First-principles data

formula & symmetry & case & theory & remark & result \\
\hline
the gas-phase reaction ZrCp(NMe2)3 + NH3 → ZrCp(NH2)(NMe2)2 + HNMe2 & - & - & transition-state theory on PBE0-D3(BJ) & not checked against measurements; the barrier from the reactants' complex may be much higher & log10 of the reaction frequency per molecule (s⁻¹) in 100 Pa of co-reactant at 200 °C -1.1; log10 of the reaction frequency per molecule (s⁻¹) in 100 Pa of co-reactant at 300 °C -0.6; log10 of the reaction frequency per molecule (s⁻¹) in 100 Pa of co-reactant at 400 °C -0.2 \\
amorphous Ga2O3 & - & Ga atom (with a share of the trapped electrons; neighbours O at 1.95, 1.95, 2.04 and 2.05 Å; nearest metal Ga at 2.42 Å; 2.61 Å from the defect) at interstitial H (charge -1; as a hydroxyl; nearest metals Ga at 2.6 Å, Ga at 2.6 Å, Ga at 2.8 Å, Ga at 2.9 Å and Ga at 3.1 Å) & r2SCAN meta-GGA & such values missed their lab check; a learned potential made the glass; metals trap two of the electrons, and in HSE06 such forms are almost never as stable as charge +1; includes a lasting rearrangement of the glass; the sign means little, as η is near 1 & NQCC C_Q for Ga-71 20.9 MHz; EFG asymmetry parameter η 0.99 \\
Ru & P63/mmc & substitutional Ir on the Ru site at a prismatic ⟨a⟩ edge dislocation, b = 1/3⟨11-20⟩, ξ ∥ [0001], gliding on (1-100), periodic images of the defect 8.5 Å apart along the line & RPBE on PBEsol geometries & the same calculation in r2SCAN missed its lab check in other metals & segregation energy to the dislocation, sign chosen so that positive means attraction 0.05 eV \\
WSi2 & - & (3 3 -2)-oriented surface, C11b structure, unreconstructed, vicinal to (110), third lowest-energy edge termination in PBEsol at midway chemical potentials, whose least coordinated atom is W with 5 neighbours, with 1 fewer Si atom per period than the crystal and its terraces would have & r2SCAN+rVV10 on rescaled PBEsol geometries & not checked against measurements & surface energy σ (chemical potentials midway between the pure elements' limits) 3.2 J/m^2 \\
reaction of [Au(H2O)2]⁺ with C2H8N2 in water to give [Au(C2H9N2)(OH)]⁺ and H2O & - & ligand, in any protonation state: ethylenediamine & ωB97M-V/SMD//B3LYP-D4 with 12 explicit outer waters plus a DLPNO-CCSD(T) correction found without them & the same calculation in ωB97M-V/SMD missed its lab check; the method's mean absolute error on like measurements is 2.3 log units; a structure keeps a stray imaginary mode & log stability constant (log₁₀ K) at 25 °C 19.6 \\
c-In2O3 & - & Ni substitutional on In, charge +1, on the In site with 6 O at 2.18 Å, atom: O with 1 Ni at 1.94 Å and 3 In at 2.21 to 2.27 Å, 1.9 Å from the defect & PBEsol ΔSCF on r2SCAN geometries & such values missed their lab check & ΔBE(O 1s) vs. defect-free bulk 0.33 eV \\
Si0.5Ge0.5(100)-(2×1) bearing one H on each dimer atom, following adsorption of 0.8 HF per square nanometre & - & 1.23 nm² supercell & rev-vdW-DF2//r2SCAN+rVV10 & a rebuilt layer, which a real surface needn't reach; one random arrangement of the alloy; r2SCAN+rVV10 missed its lab check on level shifts & E_vac(modified) − E_vac(unmodified), each relative to the potential deep in the slab 0.07 eV \\
organosilicate glass (SiCOH) with CH3/Si = 1 (Si22C22O33H66 model) & - & reaction Si-O + H2O → Si-OH + H-O of one molecule with one Si-O bond, single site chosen for a low-energy transition state: bond length 1.62 Å, Si under attack with 3 O and 1 C neighbors, departing O with 2 Si neighbors and a bond angle of 152° & r2SCAN+rVV10 & not checked against measurements; the glass is a bond-switching model & energy of the unreacted molecule adjacent to the bond vs. the isolated molecule and guest-free glass -0.30 eV \\
GaEt3 adsorbed on Si(100)-(2×1), with one NH2 and one H on each dimer, and every NH2 on the same side of the row & - & coverage 0.85 × 10¹⁴ cm⁻², molecular state & ωB97M-V//r2SCAN+rVV10 & not checked against measurements & binding energy to the surface (negative if bound) -1.16 eV \\
a-InGaZnO4 model prepared by cooling at 270 K/ps & - & O atom (of a hydroxyl; neighbours Zn at 2.04 Å (which has 5 O), In at 2.22 Å (6 O); H at 0.972 Å; 0.97 Å from the defect) at interstitial H (charge +1; as a hydroxyl; nearest metals Zn at 2.5 Å, Ga at 2.6 Å, In at 2.6 Å, Zn at 2.9 Å and In at 3.1 Å) & LAK ΔSCF on r2SCAN geometries & a learned potential made the glass; without the cell's charged background, about 0.2 eV higher per unit of positive charge & O 1s chemical shift in binding energy, referenced to the average of all O sites in the defect-free film 1.02 eV \\
gas-phase EI fragmentation ZnCl2(C2H4) + e⁻ → [ZnCl(C2H4)]⁺ + Cl + 2e⁻ & - & - & PBE0-D3(BJ)//ωB97X-D3(BJ) & not checked against measurements & thermodynamic threshold energy at 0 K 11.00 eV \\
β-Si3N4 & - & pair made of a C substitutional on Si and the H interstitial, charge -3, atom: Si with 4 N at 1.73 to 2.08 Å and 1 C at 2.00 Å, 2.0 Å from the defect & PBEsol ΔSCF on r2SCAN geometries & such values missed their lab check; the frozen core may make Si's shifts 10 to 20% too large & ΔBE(Si 2p) vs. defect-free bulk -2.24 eV \\
reaction Mo(N(CH3)2)* + O* → Mo(CH3NCH2)* + OH* on Mo(111) & - & - & optB88-vdW//rev-vdW-DF2 & this method puts whole depositions too far uphill & reaction energy at infinite separation of the adsorbed species 0.65 eV \\
gas-phase dissociative electron attachment e⁻ + Si(OH)2(OEt)2 → Si(OH)2(OEt)⁻ + OEt & - & - & PBE0-D3(BJ)//ωB97X-D3(BJ) & not checked against measurements; a structure keeps a stray imaginary mode & thermodynamic threshold energy at 0 K 3.72 eV \\
amorphous TiO2 surface with an OH density of 4.1 nm⁻² & - & reaction O-H* + HfCl4 → O-HfCl3* + HCl, surface cell area 1.46 nm² & rev-vdW-DF2//r2SCAN+rVV10 & r2SCAN+rVV10 missed its lab check on barriers; one patch of a glass that a learned potential made & ΔE‡ (from the adsorbed state) 0.56 eV; apparent activation energy relative to the separated reactants -1.17 eV \\
Y3Ir & Pnma & r2SCAN cell and atomic positions, with b > a > c & LAK + Boltzmann transport with a constant mean free path & the same calculation in r2SCAN missed its lab check; a component's sign depends on the scattering that is assumed & 295 K ordinary Hall coeff. (low field, B along a, − for electrons, + for holes) 2.13 ×10⁻¹⁰ m³/C; ordinary Hall effect (OHE) coefficient in a weak b-axis magnetic field at 295 K (negative for electrons) -3.10 ×10⁻¹⁰ m³/C; low-field ordinary RH (295 K, H ∥ c) -3.09 ×10⁻¹⁰ m³/C; direction-averaged initial slope dρ_H/dB of the ordinary Hall resistivity at 295 K (negative if electron-like) -1.35 ×10⁻¹⁰ m³/C \\
gaseous TiH2Cl⁻ & - & triplet, anion of: chlorodihydridotitanium & r2SCAN-D4//ωB97X-D3(BJ) & the singlet is spin-contaminated, so the true gap is probably about twice this & S–T gap E_singlet − E_triplet (without ZPVE) 0.28 eV \\
SH + H⁺ + 2e⁻ channel in the electron ionization of gas-phase H2S & - & - & B2GP-PLYP-D3(BJ)//ωB97X-D3(BJ) & not checked against measurements & thermodynamic threshold energy at 0 K 17.31 eV \\
RhSi & Pnma & (010) top surface, current in that plane and perpendicular to [100], single crystal with fully diffuse surfaces & r2SCAN + a Boltzmann size-effect model & not checked against measurements; its bulk resistivity comes from a calculation that missed its lab check & thin-film resistivity at 295 K and 5 nm thickness 104 μΩ cm; thin-film resistivity at 295 K and 10 nm thickness 86.0 μΩ cm; thin-film resistivity at 295 K and 20 nm thickness 76.9 μΩ cm \\
GaN & - & pair made of a Si substitutional on Ga and the H interstitial, charge 0, atom: N with 1 Si at 1.82 Å and 3 Ga at 1.95 to 2.02 Å, 1.8 Å from the defect & r2SCAN ΔSCF & such values missed their lab check & ΔBE(N 1s) vs. defect-free bulk 0.07 eV; initial-state term of ΔEB(N 1s) (defective minus perfect crystal) -0.01 eV; final-state relaxation contribution to the N 1s BE shift from the perfect-lattice value 0.08 eV \\
amorphous In-Ga-Zn-O (In:Ga:Zn = 5:1:6) & - & Ga atom (bonded to 4 O; 3.58 Å from the defect) at interstitial H (charge -1; as H on metal; nearest metals Ga at 1.6 Å, Ga at 2.4 Å, Zn at 2.4 Å, Zn at 2.9 Å and In at 3.2 Å) & HSE06 on r2SCAN geometries & such values missed their lab check; a learned potential made the glass; usually not the lowest form at this charge & NQCC C_Q for Ga-71 15.8 MHz \\
Ge & - & pair made of a vacancy and the H interstitial, at the measured lattice, charge -1, atom: Ge with 3 Ge at 2.48 to 2.51 Å, 2.0 Å from the defect & HSE06 ΔSCF on r2SCAN geometries & such values missed their lab check; the ground state's spin is unsure; one k-point can split like atoms by about 0.3 eV & ΔBE(Ge 2p) vs. defect-free bulk -0.94 eV \\
one Mo atom on free-standing monolayer h-BN with a four-atom hole (one N and its three neighbours) whose 6 rim atoms are replaced by O & - & - & RPBE on r2SCAN+rVV10 geometries & the same calculation in r2SCAN+rVV10 missed its lab check; the top is a crossing of two electronic states & ΔETS for atom permeation, referenced to the gas-phase atom 1.48 eV; transition-state energy for passing through the sheet, relative to an adatom on the pristine sheet 1.36 eV \\
amorphous SiO2 surface with an OH density of 4.1 nm⁻² & - & reaction O-H* + Hf(MeCp)2Me(OMe) → O-Hf(MeCp)2Me* + MeOH (Hf(MeCp)2Me(OMe) = methoxo(methyl)bis(methylcyclopentadienyl)hafnium) at a full inhibitor layer of trimethoxy(propyl)silane (bound by Si(nPr)(OMe)3 + H* → SiC5H13O2* + CH4O; 2.8 per nm²), 1.45 nm² supercell, gas pressure 10 Pa & transition-state theory on ωB97M-V//r2SCAN+rVV10 & not checked against measurements; from a constrained structure, not a true saddle; one patch of a glass that a learned potential made; the final products' energy is unknown; the slab has a lower form; with estimated vibrations & log10 of net reaction events per site per second at 150 °C, disregarding competing reactions -43.0; log10 of net reaction events per site per second at 250 °C, disregarding competing reactions -35.7; log10 of net reaction events per site per second at 350 °C, disregarding competing reactions -30.8 \\
zinc-blende ZnSe & F-43m & P on Zn's site & HSE06 hybrid DFT & - & nearest-neighbor P-Se distance (charge state +3) 2.25 Å; P displacement from the ideal lattice site, charge state +3 0.02 Å; nearest-neighbor P-Se distance (charge state +2) 2.32 Å; P displacement from the ideal lattice site, charge state +2 0.05 Å; nearest-neighbor P-Se distance (charge state +1) 2.37 Å; P displacement from the ideal lattice site, charge state +1 0.15 Å \\
fluorinated wurtzite ZnO(10-10), with 11.9 F per nm² & - & surface O atom (bonded to 3 Zn, and to Hf of the adsorbate; 1.7 Å below the adsorbate-free surface's top heavy atom) beside reacted HfCl4 (split into Cl3Hf (on F, O and Zn) and Cl (on Zn)), coverage = 0.75/nm2 & r2SCAN+rVV10 & the surface is metastable, as it has a lower form; other products may be lower & length of the shortest oxygen–zinc bond 1.90 Å; d_max(O–Zn) 2.28 Å; O–Hf bond length to the adsorbate 2.10 Å \\
wurtzite AlN & P63mc & vacancy of Al, charge -1, spin 1, about Cs symmetry & r2SCAN on HSE06 geometries & - & net unpaired spin on all aluminum atoms combined 0.00 electrons; net unpaired spin on all nitrogen atoms combined 2.00 electrons \\
amorphous Al2O3 with 7.2 F per nm² & - & reaction Al* + 3 F* + 2 Si(CH3)3(OCH3)(g) → Al vacancy + AlF(OCH3)2(g) + 2 SiF(CH3)3(g) at a top Al atom (originally bonded to 2 O and 2 F), 1.11 nm² cell & rev-vdW-DF2//r2SCAN+rVV10 & r2SCAN+rVV10 missed its lab check on which materials etch; one patch of a glass that a learned potential made; the surface is metastable, as it has a lower form & ΔE_overall per atom removed 2.71 eV \\
atomic O adsorbed on Rh(211) precovered with 1.7 hfac per nm² & - & 1.78 nm² cell, hfac: hexafluoroacetylacetonate & r2SCAN+rVV10//rev-vdW-DF2 & the same calculation in rev-vdW-DF2 missed its lab check on clean surfaces; the search may have missed a lower arrangement of the layer; the slab's lower magnetic state isn't used; the clean surface's cell may differ in width & ΔΔE_ads vs. clean surface (positive = weaker binding) 0.05 eV \\
Ca-Ti co-doped wurtzite GaN with 8.33% Ca and 8.33% Ti on the cation sites & - & (0001) monodomain film, in-plane biaxial strain +2%, a single quasi-random Ga40Ca4Ti4N48 configuration & r2SCAN+rVV10 & not checked against measurements & stress-form piezoelectric constant (e33) 1.46 C m⁻²; stress-form piezoelectric constant (e31) -0.18 C m⁻²; stress-form piezoelectric constant (e15) -0.18 C m⁻²; e31,eff of a substrate-clamped thin film -0.70 C m⁻² \\
CuAl2 & I4/mcm & randomly located nitrogen interstitial defects (N_i), defect-to-lattice-site ratio 11.9:100 & LDA on PBEsol geometries & a cell changed shape, which a film might not allow & electronic density of states at the Fermi energy, N(EF) 0.27 states/(eV atom) \\
bixbyite Y2O3 & - & pair made of an Al substitutional on Y and the H interstitial, lowest-energy structure taken separately for each charge & r2SCAN meta-GGA & the supercell may bias an open shell's anisotropy; not checked against measurements & min eig(Pij), elastic dipole tensor, q = +2, EF − E_VBM = 0 (positive for expansion) -9.6 eV; second-largest principal value of the elastic dipole tensor Pij at q = +2 with the Fermi level at the valence band edge (positive sign for expansion) -7.8 eV; maximum principal elastic dipole, charge +2, EF − E_VBM = 0 (positive for expansion) 2.0 eV \\